Simulation summary

| formula | space group | method | lattice constant a [Å] | lattice constant c [Å] |
|---|---|---|---|---|
| Au7AgGa2Sb2 | I4/mmm | r²SCAN | 4.006 | 31.59 |